{"compound": "isolated Ru adatom on Ru(0001) biaxially compressed by 3%", "method": "transition-state theory on PBEsol with r2SCAN+rVV10's prefactor", "remark": "not checked against measurements; functionals disagree on its spin", "hop frequency per pathway in the easiest direction at 25 °C [s⁻¹]": 65000, "hop frequency per pathway in the easiest direction at 100 °C [s⁻¹]": 2.2e+06, "hop frequency per pathway in the easiest direction at 250 °C [s⁻¹]": 1.2e+08, "hop frequency per pathway in the easiest direction at 400 °C [s⁻¹]": 1.1e+09}